We ran DD-r2SCAN on nitrogen incorporated on the oxygen sublattice (N$_\text{O}$) in β-gallium(III) oxide (C2/m) (at the O site with 3 Ga neighbors (average distance 1.91 Å), spin moment 1 μB in the +2 charge state and 0 μB in the +1 charge state, with the +1 charge state in a metastable structure) (remark: such values missed their lab check) and found that its E(q = +2, R$_{eq}$ of q = +1) − E(q = +2, R$_{eq}$ of q = +2) is 2.02 eV, its Huang–Rhys factor S for relaxation in charge state +2 from the geometry of charge state +1 is 64, its effective phonon energy at charge +2, +2/+1 configuration coordinate is 29 meV, its E(q = +1, R$_{eq}$ of q = +2) − E(q = +1, R$_{eq}$ of q = +1) is 1.66 eV, its Huang–Rhys factor S for relaxation in charge state +1 from the geometry of charge state +2 is 53 and its effective phonon energy at charge +1, +2/+1 configuration coordinate is 28 meV.
When a surface Ru atom (bonded to 9 Ru, and to C of the adsorbate; 0.1 Å above the adsorbate-free surface's top heavy atom) beside intact adsorbed hexafluoroacetylacetone (enol) on clean Ru(0001) (coverage 0.99 × 10¹⁴ cm⁻²) is calculated with r2SCAN on r2SCAN+rVV10 geometries, the initial-state Bader charge of Ru (no core hole) is 0.07 e and the q$_{Bader}$(Ru) with the core hole (hole charge included) is -0.23 e.
We ran r2SCAN+rVV10 with HSE06 band edges on hydrogen incorporated on the selenium sublattice (H$_\text{Se}$) in wurtzite cadmium selenide (Δμ$_{i}$ = 0 for all elements, relative to the elemental phases) (remark: not checked against measurements) and found that its defect formation energy E^f for a mid-gap Fermi level is 2.40 eV and its thermodynamically stable charge state at E$_{F}$ = E$_{VBM}$ + E$_{g}$/2 is 1 e.
When the reaction HfCp2Me2 → C12H15Hf* + H* (by C-H scission, with the H going to the surface's N; HfCp2Me2 = bis(cyclopentadienyl)dimethylhafnium) on clean TiN(100) surface (1.16 nm² periodic slab model) is calculated with rev-vdW-DF2//r2SCAN+rVV10 (remark: r2SCAN+rVV10 missed its lab check on barriers), the E$_{a}$ from the adsorbed state is 1.03 eV and the apparent barrier (transition state vs. separated reactants) is 0.23 eV.
When wurtzite ZnO with 66.7% Mg on the cation sublattice ((0001) thin film under -2% biaxial strain, one quasirandom Mg$_{32}$Zn$_{16}$O$_{48}$ supercell) is calculated with PBEsol (remark: not checked against measurements), the static relative permittivity ε$_{r}$ normal to c at constant strain is 6.52 and the static relative permittivity ε$_{r}$ along c at constant strain is 7.37.
We ran r2SCAN on an O atom (bonded to 1 Ga and 3 Zn; 3.31 Å from the defect) at an O vacancy holding one H (charge -1; as H on metal; the missing O was bonded to 1 In, 1 Ga and 2 Zn; nearest metals Zn at 1.6 Å, In at 1.6 Å, Zn at 2.1 Å, Zn at 2.4 Å and Ga at 2.9 Å) in amorphous 1:1:4 indium-gallium-zinc oxide (remark: such values missed their lab check; a learned potential made the glass; it may ionize in a larger cell; metals trap two of the electrons, and in HSE06 such forms are almost never as stable as charge +1; the sign means little, as η is near 1) and found that its C_Q(¹⁷O) is 2.24 MHz and its asymmetry η$_{Q}$ of the quadrupole coupling tensor is 0.99.
We ran rev-vdW-DF2 on SiBr$_{2}$N(CH$_{3}$)$_{2}$* → N(CH$_{3}$)$_{2}$* + SiBr$_{2}$* on Si-terminated Mo$_{3}$Si(110) and found that its d$_{TS}$(N-Si), breaking bond is 2.77 Å, its imaginary frequency of the transition state (magnitude, rigid slab) is 117 cm⁻¹, its net Bader charge of the adsorbate at the transition state is -0.88 e and its ZPE correction to the forward barrier is -0.06 eV.
When O on N's site next to interstitial H in Si2N2O (Cmc21) (charge -1, spin 1/2, about C1 symmetry, nucleus: Si with 1 O at 1.76 Å, 3 N at 1.77 to 1.82 Å and 1 Si at 2.48 Å, with the most spin) is calculated with DD-PBE0 on HSE06 geometries (remark: this charge is never the stable one; the isotropic part lacks core polarization), the ²⁹Si a$_{iso}$ is -463 MHz and the A$_{dip}$(²⁹Si) (A∥ = A$_{iso}$ + 2A_dip) is -29.1 MHz.